CdHgTe₂ in P2₁/c, no. 14 / LDA / hole eff. mass (directional harmonic avg.): 0.249 m0